| Formula | Symmetry | System | Theory | Remark | Result | measured |
|---|---|---|---|---|---|---|
| PbSiC2 | P-4m2 | neutral Pb interstitial, 32-atom cell | PBE+D3 | - | calculated widest gap near the Fermi level 0.281 eV; calculated gap between filled and empty levels 0.000 eV | - |
| Be2CdZnTe3Se | Cm | (010) surface, 4.1 Å film | HSE06@PBE | - | ionization energy 6.07 eV | - |
| AgIn | P-6m2 | (11-20) surface, 6.5 Å film | WC | - | density of states within about 0.2 eV of the Fermi level 0.395 states/eV per atom | - |
| Ge2CO2 | I-4m2 | sheet, 2 layers | LDA | - | mean electron effective mass 0.29 m_e | - |
| TaNbN | P3m1 | point defect H_i^×, 27-site supercell, all Δμ = 0 relative to the elemental phases | LDA | doubtful: it includes the strain energy of another functional's geometry | formation energy -0.20 eV | - |
| zinc metastannate | C2/m | - | PBE | - | volume 14.2 Å³/atom | - |
| NbW3S8 | Pmm2 | point defect Nb_W^× (site 3 of 3), 24-site supercell, all Δμ = 0 relative to the elemental phases | PBE+D3(BJ) | - | formation energy -0.63 eV | - |
| InGa3P2Sb2 | Fmm2 | - | PBEsol | - | volume 25.4 Å³/atom | - |
| PtCuAl3 | P-3m1 | - | PBEsol | - | density of states within about 0.4 eV of the Fermi level 0.190 states/eV per atom | - |
| CuSnAs2 | I-42d | - | PBE | - | density of states within about 0.2 eV of the Fermi level 0.546 states/eV per atom | - |
| Sr2ZrTiO6 | I4/m | point defect N_O (6-fold site), with 16.7% nitrogen | WC | - | net spin moment of the cell 1 μB; largest spin moment on one atom 0.498 μB | - |
| In2PO5 | P-1 | N substituting for O (site 1 of 5), 1 in 20 | PBEsol | - | lattice constant a 5.271 Å; lattice constant b 6.458 Å; lattice constant c 6.736 Å; mean distance from the doped site to its nearest neighbour 1.585 Å; change in volume per atom 0.134 % | - |
| WMoSSe3 | P3m1 | point defect Mo_i^×, 24-site supercell, all Δμ = 0 relative to the elemental phases | LDA | doubtful: it includes the strain energy of another functional's geometry | formation energy 3.80 eV | - |
| TaMoS3Se | P3m1 | point defect Sb_Mo, sublattice concentration 1/4 | PBE+D3(BJ) | - | density of states within about 0.4 eV of the Fermi level 0.458 states/eV per atom | - |
| nickel(001) surface | Fm-3m | d_slab = 6.9 Å | PBEsol | - | work function 5.03 eV | work function 5.22 eV ((001) face) |
| 2H-aluminum phosphide | - | - | PBEsol | - | lattice constant a 3.862 Å; lattice constant c 6.340 Å | - |